Computed values

compound, space group, system, theory, remark, result
SnPb2Cd2S5, Cm, -, HSE06 hybrid DFT, -, calculated bandgap 1.81 eV
ordered In0.375Ga0.625As, P1, "neutral indium vacancy (V_In) (site 3 of 3), 32-atom supercell, referenced to the pure elements", r2SCAN meta-GGA, doubtful, formation energy E_f 3.58 eV
SrMg2P2O8(10-11) surface, P-3, film 7.8 angstroms in thickness, HSE06 hybrid DFT, -, calculated bandgap 5.95 eV
Ge2Si13C, Cm, -, DFT (PBEsol), -, a-axis length 16.39 Å; lattice parameter b 3.761 Å; lattice parameter c 12.52 Å